Calculated properties

With r2SCAN, we obtain for an O atom (bonded to 2 Ga and 1 Zn; 2.62 Å from the defect) at interstitial H (charge -1; as H on metal; nearest metals Ga at 1.5 Å, Zn at 2.8 Å, Zn at 2.9 Å, Ga at 3.1 Å and Ga at 3.2 Å) in amorphous Ga-Zn-O with Ga:Zn = 1:1 (remark: such values missed their lab check; a learned potential made the glass; usually not the lowest form at this charge) a C_Q(¹⁷O) of 5.09 MHz and an asymmetry parameter η of the electric field gradient tensor of 0.25.
With r2SCAN, we obtain for an O atom (bonded to 2 Ga and 1 Zn; 3.74 Å from the defect) at interstitial H (charge -1; as a hydroxyl; nearest metals Ga at 2.2 Å, Zn at 2.5 Å, Ga at 2.5 Å, Ga at 2.7 Å and Ga at 3.1 Å) in amorphous Ga-Zn-O with Ga:Zn = 5:1 (remark: such values missed their lab check; a learned potential made the glass; metals trap two of the electrons; includes a lasting rearrangement of the glass) a C_Q(¹⁷O) of -4.86 MHz and an asymmetry parameter η of the electric field gradient tensor of 0.60.
With r2SCAN, we obtain for an O atom (bonded to 3 Zn at 1.88 to 1.94 Å) in amorphous In-Zn oxide (In:Zn = 1:5) (defect-free, quenched sample 6) (remark: such values missed their lab check; a learned potential made the glass; the sign means little, as η is near 1) a C_Q(¹⁷O) of -2.72 MHz and an asymmetry parameter η of the electric field gradient tensor of 0.94.
Calculations on an O atom (bonded to 5 Zn at 1.94 to 2.26 Å) in amorphous Ga-Zn-O with Ga:Zn = 1:5 (defect-free quenched configuration #7) with r2SCAN (remark: such values missed their lab check; a learned potential made the glass) yield a C_Q(¹⁷O) of 2.43 MHz and an asymmetry parameter η of the electric field gradient tensor of 0.40.
With LAK on r2SCAN geometries, we obtain for an O atom (bonded to 2 Ga and 1 Zn; 2.91 Å from the defect) at an O vacancy holding one H (charge -1; as H on metal; the missing O was bonded to 2 Ga and 1 Zn; nearest metals Ga at 1.8 Å, Ga at 1.9 Å, Ga at 3.1 Å, Ga at 3.1 Å and Zn at 3.3 Å) in amorphous Ga-Zn-O with Ga:Zn = 2:1 (remark: such values missed their lab check; a learned potential made the glass; metals trap two of the electrons) a C_Q(¹⁷O) of 2.70 MHz.
Calculations on an O atom (bonded to 3 In; 3.19 Å from the defect) at interstitial H (charge -1; as a hydroxyl; nearest metals Zn at 2.5 Å, In at 2.8 Å, In at 3.0 Å, In at 3.1 Å and Zn at 3.2 Å) in amorphous indium gallium zinc oxide with an atomic ratio of In:Ga:Zn = 2:1:2 with r2SCAN (remark: such values missed their lab check; a learned potential made the glass; metals trap two of the electrons, and in HSE06 such forms are almost never as stable as charge +1) yield a C_Q(¹⁷O) of 2.90 MHz and an asymmetry parameter η of the electric field gradient tensor of 0.37.
With HSE06 on r2SCAN geometries, we obtain for an O atom (bonded to 4 In at 2.09 to 2.30 Å) in amorphous indium gallium zinc oxide with an atomic ratio of In:Ga:Zn = 10:1:1 (defect-free quenched configuration #7) (remark: such values missed their lab check; a learned potential made the glass) a C_Q(¹⁷O) of 2.47 MHz.
With r2SCAN, we obtain for an O atom (bonded to 1 In, 1 Ga and 1 Zn at 1.80 to 2.08 Å) in amorphous indium gallium zinc oxide with an atomic ratio of In:Ga:Zn = 5:1:6 (defect-free quenched configuration #5) (remark: such values missed their lab check; a learned potential made the glass) a C_Q(¹⁷O) of 4.61 MHz and an asymmetry parameter η of the electric field gradient tensor of 0.28.
With HSE06 on r2SCAN geometries, we obtain for an O atom (bonded to 2 In and 1 Ga at 1.80 to 2.14 Å) in amorphous In-Ga-O with In:Ga = 1:5 (defect-free quenched configuration #5) (remark: such values missed their lab check; a learned potential made the glass) a C_Q(¹⁷O) of 5.49 MHz.
Calculations on an O atom (bonded to 1 In and 2 Ga; 2.70 Å from the defect) at an O vacancy holding one H (charge +1; as H on metal; the missing O was bonded to 2 In and 2 Ga; nearest metals Ga at 1.9 Å, Ga at 2.4 Å, In at 2.4 Å, In at 2.8 Å and In at 3.4 Å) in amorphous indium gallium zinc oxide with an atomic ratio of In:Ga:Zn = 2:3:1 with r2SCAN (remark: such values missed their lab check; a learned potential made the glass) yield a C_Q(¹⁷O) of 4.79 MHz and an asymmetry parameter η of the electric field gradient tensor of 0.57.
With r2SCAN, we obtain for an O atom (bonded to 4 Zn; 3.07 Å from the defect) at an O vacancy with one H 3.8 Å away (charge -1; as H on metal; the missing O was bonded to 1 In, 1 Ga and 2 Zn; the metals nearest to the vacant site are Zn at 1.6 Å, In at 1.6 Å, Zn at 2.1 Å, Zn at 2.4 Å and Ga at 2.9 Å) in amorphous indium gallium zinc oxide with an atomic ratio of In:Ga:Zn = 1:1:4 (remark: such values missed their lab check; a learned potential made the glass; it may ionize in a larger cell; metals trap two of the electrons, and in HSE06 such forms are almost never as stable as charge +1) a C_Q(¹⁷O) of -2.48 MHz and an asymmetry parameter η of the electric field gradient tensor of 0.79.
Calculations on an O atom (bonded to 1 Ga and 3 Zn at 1.91 to 2.05 Å) in amorphous Ga-Zn-O with Ga:Zn = 1:2 (defect-free quenched configuration #7) with HSE06 on r2SCAN geometries (remark: such values missed their lab check; a learned potential made the glass) yield a C_Q(¹⁷O) of -1.25 MHz.
Calculations on an O atom (bonded to 1 In, 1 Ga and 2 Zn; 3.64 Å from the defect) at an O vacancy holding two H (charge +2; as one H on metal and a hydroxyl; the missing O was bonded to 2 Ga and 2 Zn; nearest metals Zn at 1.5 Å, Ga at 1.9 Å, Zn at 2.2 Å, Ga at 2.3 Å and Ga at 3.3 Å) in amorphous In-Ga-Zn oxide (In:Ga:Zn = 1:3:2) with LAK on r2SCAN geometries (remark: such values missed their lab check; a learned potential made the glass) yield a C_Q(¹⁷O) of 3.39 MHz.
Calculations on an O atom (bonded to 1 In and 2 Ga; 3.55 Å from the defect) at an O vacancy (charge +2; the missing O was bonded to 2 In and 1 Ga; nearest metals In at 2.1 Å, In at 2.7 Å, Ga at 3.0 Å, Ga at 3.0 Å and Ga at 3.2 Å) in amorphous In-Ga-O with In:Ga = 1:1 with r2SCAN (remark: such values missed their lab check; a learned potential made the glass; includes a lasting rearrangement of the glass) yield a C_Q(¹⁷O) of 5.24 MHz and an asymmetry parameter η of the electric field gradient tensor of 0.45.
With r2SCAN, we obtain for an O atom (bonded to 3 Ga at 1.85 to 1.90 Å) in amorphous Ga2O3 (defect-free, quenched sample 6) (remark: such values missed their lab check; a learned potential made the glass) a C_Q(¹⁷O) of 5.40 MHz and an asymmetry parameter η of the electric field gradient tensor of 0.34.
With HSE06 on r2SCAN geometries, we obtain for an O atom (bonded to 3 In; 3.11 Å from the defect) at interstitial H (charge +1; as a hydroxyl; nearest metals In at 2.6 Å, In at 2.7 Å, In at 2.7 Å, In at 2.8 Å and In at 2.8 Å) in amorphous In-Zn-O with In:Zn = 5:1 (remark: such values missed their lab check; a learned potential made the glass) a C_Q(¹⁷O) of 5.43 MHz.
Calculations on an O atom (bonded to 2 In and 1 Ga; 3.31 Å from the defect) at an O vacancy with one H 3.2 Å away (charge -1; as H on metal; the missing O was bonded to 4 In; the metals nearest to the vacant site are In at 1.8 Å, In at 1.8 Å, In at 2.4 Å, In at 3.8 Å and In at 3.8 Å) in amorphous In-Ga-O with In:Ga = 3:1 with HSE06 on r2SCAN geometries (remark: such values missed their lab check; a learned potential made the glass; metals trap two of the electrons, and in HSE06 such forms are almost never as stable as charge +1) yield a C_Q(¹⁷O) of 5.66 MHz.
Calculations on an O atom (bonded to 2 In and 2 Zn at 1.92 to 2.22 Å) in amorphous In-Zn-O with In:Zn = 1:2 (defect-free quenched configuration #3) with HSE06 on r2SCAN geometries (remark: such values missed their lab check; a learned potential made the glass) yield a C_Q(¹⁷O) of -1.55 MHz.
With r2SCAN, we obtain for an O atom (bonded to 3 In and 1 Ga; 3.33 Å from the defect) at interstitial H (charge +1; as a hydroxyl; nearest metals Zn at 2.4 Å, Zn at 2.4 Å, In at 2.7 Å, In at 2.9 Å and Ga at 3.0 Å) in amorphous indium gallium zinc oxide with an atomic ratio of In:Ga:Zn = 3:1:1 (remark: such values missed their lab check; a learned potential made the glass) a C_Q(¹⁷O) of -3.09 MHz and an asymmetry parameter η of the electric field gradient tensor of 0.83.
Calculations on an O atom (bonded to 3 In and 1 Zn at 2.02 to 2.31 Å) in amorphous In-Ga-Zn oxide (In:Ga:Zn = 2:1:1) (defect-free, quenched sample 8) with r2SCAN (remark: such values missed their lab check; a learned potential made the glass) yield a C_Q(¹⁷O) of 2.32 MHz and an asymmetry parameter η of the electric field gradient tensor of 0.35.
With r2SCAN, we obtain for an O atom (bonded to 3 In at 2.03 to 2.09 Å) in amorphous In$_2$O$_3$ (a-In$_2$O$_3$) (defect-free quenched configuration #5) (remark: such values missed their lab check; a learned potential made the glass) a C_Q(¹⁷O) of 4.57 MHz and an asymmetry parameter η of the electric field gradient tensor of 0.33.
Calculations on an O atom (bonded to 4 In; 3.80 Å from the defect) at an O vacancy (charge +2; the missing O was bonded to 2 In and 1 Ga; nearest metals In at 2.0 Å, In at 2.1 Å, Ga at 2.4 Å, In at 2.9 Å and Ga at 3.4 Å) in amorphous In-Ga-O with In:Ga = 2:1 with HSE06 on r2SCAN geometries (remark: such values missed their lab check; a learned potential made the glass; includes a lasting rearrangement of the glass) yield a C_Q(¹⁷O) of 1.32 MHz.
Calculations on an O atom (bonded to 2 In and 2 Zn at 2.00 to 2.32 Å) in amorphous indium gallium zinc oxide with an atomic ratio of In:Ga:Zn = 1:3:6 (defect-free quenched configuration #6) with r2SCAN (remark: such values missed their lab check; a learned potential made the glass) yield a C_Q(¹⁷O) of -2.83 MHz and an asymmetry parameter η of the electric field gradient tensor of 0.81.
Calculations on an O atom (bonded to 1 In, 1 Ga and 1 Zn; 2.35 Å from the defect) at an O vacancy holding one H (charge -1; as H on metal; the missing O was bonded to 1 In, 1 Ga and 1 Zn; nearest metals Ga at 1.5 Å, In at 1.8 Å, Zn at 2.3 Å, In at 3.4 Å and Ga at 3.6 Å) in amorphous indium gallium zinc oxide with an atomic ratio of In:Ga:Zn = 1:4:1 with HSE06 on r2SCAN geometries (remark: such values missed their lab check; a learned potential made the glass; metals trap two of the electrons, and in HSE06 such forms are almost never as stable as charge +1) yield a C_Q(¹⁷O) of 5.15 MHz.
Calculations on an O atom (bonded to 2 In and 1 Ga; 3.84 Å from the defect) at interstitial H (charge +1; as a hydroxyl; nearest metals Ga at 2.3 Å, In at 2.6 Å, In at 2.6 Å, Ga at 2.7 Å and Ga at 2.7 Å) in amorphous In-Ga-O with In:Ga = 1:2 with HSE06 on r2SCAN geometries (remark: such values missed their lab check; a learned potential made the glass) yield a C_Q(¹⁷O) of 4.43 MHz.
Calculations on an O atom (bonded to 2 In and 2 Zn; 3.90 Å from the defect) at interstitial H (charge -1; as a hydroxyl; nearest metals Zn at 2.5 Å, Ga at 2.7 Å, Zn at 2.7 Å, In at 2.9 Å and In at 2.9 Å) in amorphous indium gallium zinc oxide with an atomic ratio of In:Ga:Zn = 2:1:3 with LAK on r2SCAN geometries (remark: such values missed their lab check; a learned potential made the glass; it may ionize in a larger cell; metals trap two of the electrons, and in HSE06 such forms are almost never as stable as charge +1; includes a lasting rearrangement of the glass) yield a C_Q(¹⁷O) of -1.82 MHz.
With HSE06 on r2SCAN geometries, we obtain for an O atom (bonded to 2 Ga and 1 Zn; 2.73 Å from the defect) at an O vacancy holding one H (charge -1; as H on metal; the missing O was bonded to 1 In, 1 Ga and 1 Zn; nearest metals Ga at 1.6 Å, Zn at 1.7 Å, In at 2.5 Å, Zn at 3.2 Å and Ga at 3.2 Å) in amorphous indium gallium zinc oxide with an atomic ratio of In:Ga:Zn = 1:2:1 (remark: such values missed their lab check; a learned potential made the glass; metals trap two of the electrons, and in HSE06 such forms are almost never as stable as charge +1; the sign means little, as η is near 1) a C_Q(¹⁷O) of -5.14 MHz.
Calculations on an O atom (bonded to 1 In and 2 Ga; 3.07 Å from the defect) at an O vacancy holding two H (charge +2; as one H on metal and a hydroxyl; the missing O was bonded to 2 In, 1 Ga and 1 Zn; nearest metals Zn at 1.8 Å, Ga at 1.9 Å, In at 2.8 Å, In at 2.8 Å and In at 3.2 Å) in amorphous In-Ga-Zn oxide (In:Ga:Zn = 3:2:1) with r2SCAN (remark: such values missed their lab check; a learned potential made the glass) yield a C_Q(¹⁷O) of 6.31 MHz and an asymmetry parameter η of the electric field gradient tensor of 0.59.
Calculations on an O atom (bonded to 3 In and 1 Zn; 2.76 Å from the defect) at an O vacancy holding one H (charge -1; as H on metal; the missing O was bonded to 2 In and 2 Zn; nearest metals Zn at 1.7 Å, Zn at 2.0 Å, In at 2.3 Å, In at 2.4 Å and Ga at 3.5 Å) in amorphous indium gallium zinc oxide with an atomic ratio of In:Ga:Zn = 5:1:3 with LAK on r2SCAN geometries (remark: such values missed their lab check; a learned potential made the glass; it may ionize in a larger cell; metals trap two of the electrons, and in HSE06 such forms are almost never as stable as charge +1) yield a C_Q(¹⁷O) of 5.17 MHz.
With LAK on r2SCAN geometries, we obtain for an O atom (bonded to 1 Ga and 3 Zn; 3.49 Å from the defect) at interstitial H (charge -1; as a hydroxyl; nearest metals Ga at 2.3 Å, Zn at 2.5 Å, In at 2.6 Å, In at 2.8 Å and Zn at 2.8 Å) in amorphous indium gallium zinc oxide with an atomic ratio of In:Ga:Zn = 3:1:2 (remark: such values missed their lab check; a learned potential made the glass; it may ionize in a larger cell; metals trap two of the electrons, and in HSE06 such forms are almost never as stable as charge +1) a C_Q(¹⁷O) of -3.10 MHz.